Calculations on a Cl atom (bonded to Nb, and to Hf of the surface; Cl-Nb 2.51 Å, Cl-surface Hf 2.61 Å) of intact adsorbed NbCl5 on hydroxylated monoclinic HfO2(-111), with 2.3 terminal OH and 2.3 bridging OH per nm² (coverage 0.76 per nm²) with PBEsol ΔSCF on r2SCAN+rVV10 geometries (remark: not checked against measurements; a bond of the surface opens) yield a core-level Cl 2p3/2 binding-energy shift relative to Cl bonded to Nb in gaseous NbCl5, a mean over 5 such atoms of -1.77 eV.

With PBEsol on HSE06 geometries, we obtain for a pair made of Be on the Si site and S on the C site in 4H-silicon carbide (4H polytype, charge +1, spin 1/2, on the hexagonal site of Si and the quasi-cubic site of C, about C1 symmetry, nucleus: Si with 4 C at 1.87 to 1.90 Å, 1.87 Å from the atom with the most spin) a N↑ − N↓ in the atom's Voronoi cell of 0.008 electrons.

With LAK on r2SCAN geometries, we obtain for Si (Fd-3m) with N on 0.463% of the Si sites (2.3×10²⁰ cm⁻³) (periodic array of neutral dopants, at the undoped r2SCAN lattice, site symmetry 3m, no spin-orbit coupling) (remark: not checked against measurements; another form is close in energy, and other methods may prefer it) an atom-projected weight of N at the conduction band edge EC of 1.3 % and an energy of the minority-spin conduction band edge relative to the majority-spin edge of -0.038 eV.

Calculations on BP (F-43m) with Ge on 3.12% of the P sites (1.3×10²¹ cm⁻³) (periodic array of neutral dopants, at the undoped r2SCAN lattice, site symmetry -43m) with r2SCAN (remark: not checked against measurements) yield an average first-shell distance around germanium of 2.049 angstrom, a displacement of the Ge atom from its ideal lattice site of 0.00 angstrom and an average first-shell distance around the replaced atom in the undoped lattice of 1.964 angstrom.

With rev-vdW-DF2, we obtain for an ordered monolayer of the thiol C11H25NS (R-SH → RS* + ½ H2, R = 11-aminoundecyl) on (111) face of bare nickel (Γ = 5.5 molecules nm⁻², 2/cell) (remark: not checked against measurements) an average reaction energy per adsorbate (uncoated surface and gas as reference, negative = favourable) of -2.65 eV, an area-normalized reaction energy with respect to the uncoated substrate and the vapor (negative values favorable) of -14.6 eV/nm² and a bare-substrate work function of 5.37 eV.

Calculations on an In atom (with a share of the trapped electrons; neighbours O at 2.15, 2.20, 2.26, 2.37 and 2.51 Å; nearest metal Ga at 2.81 Å; 1.71 Å from the defect) at an O vacancy with one H 2.6 Å away (charge -1; as H on metal; the missing O was bonded to 3 In and 1 Zn; the metals nearest to the vacant site are Ga at 1.7 Å, In at 1.7 Å, In at 2.5 Å, In at 2.9 Å and Zn at 3.2 Å) in amorphous In-Ga-Zn oxide (In:Ga:Zn = 4:1:1) with LAK on r2SCAN geometries (remark: such values missed their lab check, which had only other elements; a learned potential made the glass; metals trap two of the electrons, and in HSE06 such forms are almost never as stable as charge +1) yield a C_Q(¹¹⁵In) of -205 MHz and a ηQ of 0.28.

With r2SCAN molecular dynamics, we obtain for one impact of a neutral 5 eV F atom on bare Mo(110) slab (incident at 90° to the surface plane, undeflected path 0.87 and 0.84 Å from Mo atoms at the top and 2.1 Å below it, respectively, target temperature 0 K, depth increasing inward from the highest host atom) (remark: one trajectory, not a mean) a kinetic energy of the target slab 1 fs into the simulation of 0.00 eV, a kinetic energy of the target slab 8 fs into the simulation of 0.01 eV, a kinetic energy of the target slab 14.5 fs into the simulation of 0.03 eV, a kinetic energy of the target slab 21 fs into the simulation of 0.47 eV, a kinetic energy of the target slab 23.7 fs into the simulation of 1.53 eV and a kinetic energy of the target slab 32.1 fs into the simulation of 2.70 eV.

With PBE0-D3(BJ)/SMD//B3LYP-D4, we obtain for aqueous-phase Si-N cleavage by HF + H3PO4 in Si(NHSiH3)(OH)2-NHSiH3 (SiN cluster model) (3 extra explicit H2O, [preassociated etchant] = 1 M, associative mechanism) (remark: this method missed its lab check; the change with temperature is unreliable; ωB97M-V's Si-N barriers are far below those from measured etch rates) a log10(k_Eyring/s⁻¹) per bond at 80 °C with 1 mol/L pre-associated etchant of 5.4 and a log10(k_Eyring/s⁻¹) per bond at 160 °C with 1 mol/L pre-associated etchant of 4.7.

Calculations on an ordered monolayer of the carboxylic acid C7HF5O2 (R-COOH → RCOO* + ½ H2, R = pentafluorophenyl) on (111) face of bare silver with optB88-vdW on rev-vdW-DF2 geometries (remark: this kind of calculation missed its lab check) yield a coverage Γ of lowest E per molecule (tested at 2.78, 3.47 and 3.97) of 3.97 molecules/nm².

Calculations on atomic Si adsorbed on Si-terminated IrSi(011) (axes b < a < c) precovered with 12.7 Si per nm² (lateral cell area: 1.57 nm²) with rev-vdW-DF2 (remark: this method missed its lab check on clean surfaces; the surface itself rearranges) yield an E_f (vs. SiH4(g), H2(g)) of -0.28 eV and a change in E_ads with respect to the pristine surface (positive = less strongly bound) of 0.45 eV.

With DD-PBE0 on HSE06 geometries, we obtain for Mo on Ti's site in tetragonal SrTiO3 (space group I4/mcm) (charge +1, spin 1/2, about C1 symmetry, nucleus: O with 1 Mo at 1.86 Å, 1 Ti at 2.14 Å and 2 Sr at 2.69 to 2.73 Å, 1.86 Å from the atom with the most spin) (remark: some of the distortion may be the host's own) a ¹⁷O Fermi contact term of 2.38 MHz, a ¹⁷O anisotropic HFCC A_aniso (A∥ = A_iso + 2A_aniso) of -1.52 MHz, a ¹⁷O NQCC of 0.52 MHz and a N↑ − N↓ in the atom's Voronoi cell of -0.015 electrons.

Calculations on an O atom (bonded to 2 Ga and 1 Zn; 2.95 Å from the defect) at an O vacancy with one H 2.1 Å away (charge -1; as H on metal; the missing O was bonded to 1 Ga and 2 Zn; the metals nearest to the vacant site are Ga at 1.4 Å, Zn at 1.7 Å, Zn at 1.7 Å, Zn at 2.9 Å and Ga at 3.2 Å) in amorphous gallium zinc oxide with an atomic Ga:Zn ratio of 1:5 with HSE06 on r2SCAN geometries (remark: such values missed their lab check; a learned potential made the glass; metals trap two of the electrons, and in HSE06 such forms are almost never as stable as charge +1; the sign means little, as η is near 1) yield a nuclear quadrupole coupling constant C_Q of ¹⁷O of 4.03 MHz.